DFT results

## ordered Ga0.2Al0.8As in I-4m2, no. 119
r2SCAN results
unit-cell edge length a: 4.015 angstrom
lattice parameter c: 28.36 angstrom
density: 4.011 g cm⁻³
avg. NN distance rNN: 2.457 angstrom

## half-Heusler BiPtSc
r2SCAN results
unit-cell edge length a: 6.493 angstrom
density: 10.89 g cm⁻³
avg. NN distance rNN: 2.812 angstrom